Within PET-OMAD-S (machine-learned potential), ScPt$_5$Zn$_4$ (space group P4/mmm) is found to have a cell volume per atom of 14.5 Å³ per atom.
Within optB88-vdW, a neutral vacant Sc site (VSc) (next to 6 N) in Sc$_3$SnCN (space group P$\bar{3}$m1) (36-atom cell, μ$_i$ = μ$_i$(pure element)) (remark: doubtful: it includes the strain energy of another functional's geometry) is found to have a defect formation enthalpy ΔH$_f$ of 4.25 eV.
Within PET-OMat-S (machine-learned potential), the (1 0 0) surface plane of MnNi$_4$Ge (space group C2/m) (film thickness 3.7 Å) is found to have a surface energy of 2.25 J/m2.
Within DFT (PBEsol), Hf on the Nb site (HfNb) (site 5 of 7) in Nb$_{13}$Pd$_3$ (space group Amm2) (1 in every 26 substituted) is found to have a substitution energy of -0.07 eV.
NbRuN (space group P4/nmm) was studied in r2SCAN meta-GGA, where its bulk modulus equals 298 GPa.
Within DFT-LDA, the (0 1 0) surface plane of Zr$_2$VN$_3$ (space group Immm) (film thickness 6.7 Å) is found to have a net spin moment of 0.00 μB per atom.
Within r2SCAN meta-GGA, the (11$\bar{2}$0) surface plane of PtCuAl$_3$ (space group P3m1) (film thickness 4.2 Å) is found to have a N(E) within ~0.2 eV of E$_F$ of 0.348 states/eV per atom.
Ti$_2$IrGe$_2$ (space group C2/m) was studied in HISS, where its N(E) within ~0.4 eV of E$_F$ equals 0.361 states/eV per atom.
Within DFT (PBEsol), the (001) surface of YS2 (space group P21/c) (7.7 Å film) is found to have an ionisation energy of 6.23 eV.
Within HSE06 hybrid DFT, RbCdBiCl$_6$ (space group P312) is found to have a theoretical E$_{gap}$ of 5.02 eV.
Within r²SCAN+D3(BJ), B on the Ge site (BGe) in clinopyroxene magnesium metagermanate (space group C2/c) (1 in every 8 substituted) is found to have a total magnetization of the cell of 1 Bohr magnetons and a maximum local spin moment of 0.617 Bohr magnetons.
Within r2SCAN meta-GGA, Ti on the Hf site ($\mathrm{Ti_{Hf}}$) in VHf$_2$TaC$_4$ (space group R$\bar{3}$m) (1 in every 8 substituted) is found to have a substitution energy of 0.16 eV.
Within HSE06 hybrid DFT, the (10$\bar{1}$0) surface plane of RhCo$_2$NiAl$_4$ (space group R$\bar{3}$m) (film thickness 3.5 Å) is found to have a net spin moment of 0.35 μB per atom.
Within DFT (PBEsol), the (110) surface of AgZnGa (space group I4mm) (12.2 Å film) is found to have a surface energy of 0.59 J/m2.
The (1 0 0) surface plane of SrLa$_5$Ag$_6$ (space group Cmmm) (film thickness 8.0 Å) was studied in HSE06 hybrid DFT, where its N(E) within ~0.2 eV of E$_F$ equals 0.789 states/eV per atom.
A neutral Ba vacancy in BaCuBiAs (space group P4/nmm) (32-atom cell, from the pure elements) was studied in r²SCAN+D4, where its defect formation enthalpy ΔH$_f$ equals 4.17 eV.
Pd$_{14}$BiPbAs$_4$ (space group Cmmm) was studied in DFT (PBEsol), where its N(E) within ~0.4 eV of E$_F$ equals 0.487 states/eV per atom and its enthalpy of mixing ΔH$_{mix}$ from the I4/mmm end members Pd$_7$BiAs$_2$ and Pd$_7$PbAs$_2$ equals 1.947 meV atom⁻¹.
The (110) surface of LaScAgGa (space group F-43m) (12.6 Å film) was studied in r2SCAN meta-GGA, where its workfunction equals 3.15 eV.
Within SevenNet-l3i5 (machine-learned potential), Ca2MgNi2O6 (space group Amm2) is found to have a cell volume per atom of 11.8 Å³ per atom.
ZnHg3Ge2Te8 (space group C2) was studied in DFT (PBEsol), where its average bond length from Hg to its 4 closest atoms equals 2.819 Å and its average bond length from Zn to its 4 closest atoms equals 2.689 Å.
Pt$_3$In (space group C2/m) was studied in HISS, where its N(E) within ~0.4 eV of E$_F$ equals 0.427 states/eV per atom.
Within Hartree-Fock, Ac2GeI2 (space group C2/m) is found to have a theoretical E$_{gap}$ of 5.34 eV.
W on the In site (WIn) in damiaoite (PtIn$_2$) (1 in every 16 substituted) was studied in HSE06 hybrid DFT, where its N(E) within ~0.4 eV of E$_F$ equals 0.419 states/eV per atom.
Within r2SCAN meta-GGA, CoPt$_7$ (space group Fm$\bar{3}$m) is found to have a heat of formation of -0.09 eV/atom.
A 2D slab of Mg$_2$CoBr$_6$ (space group P$\bar{3}$1m) (1 monolayer) was studied in rev-vdW-DF2, where its net spin moment equals 0.33 μB per atom.
Within DFT (PBEsol), the (1 1 0) surface plane of Sr$_2$Mn$_2$SnO$_8$ (space group C2/m) (film thickness 5.2 Å) is found to have a net spin moment of 0.46 μB per atom.
Within r²SCAN+SOC, the (1 0 1) surface plane of RuPt$_5$ (space group P4/mmm) (film thickness 8.0 Å) is found to have a surface energy of 2.14 J/m2.
Within r2SCAN meta-GGA, a neutral vacant Sn site (VSn) (next to 2 Ge and 2 Sn) in Si$_2$GeSn (space group Pmm2) (32-atom cell, μ$_i$ = μ$_i$(pure element)) is found to have a defect formation enthalpy ΔH$_f$ of 0.65 eV.
Within HSE06+D3, SiTe (silicon monotelluride) (space group Cmc2$_1$) is found to have a unit-cell edge length a of 3.815 Å, a cell parameter along the b axis of 14.96 Å, a c lattice constant of 4.051 Å, a mass density of 4.473 g/cm^3, an average nearest-neighbor distance of 2.445 Å and an avg. interlayer spacing of 7.479 Å.
Si on the N site (SiN) (next to 1 Al, 2 Ga and 1 In) in InGaAlN$_3$ (space group Cc) (4.17% Si-doped) was studied in DFT-LDA, where its total magnetization of the cell equals 1 Bohr magnetons and its maximum local spin moment equals 0.487 Bohr magnetons.
Within DFT (PBEsol), a (001) thin film of CoNi$_2$Al$_2$ (approximately 7 Å thick, indexed in the ordered unit cell, with Pt on the outermost Ni sites) is found to have a theoretical E$_{gap}$ of 0.00 eV.
Within BLYP, the (0 0 1) surface plane of LuNiAl$_2$ (space group Cmcm) (film thickness 10.2 Å) is found to have a workfunction of 3.42 eV.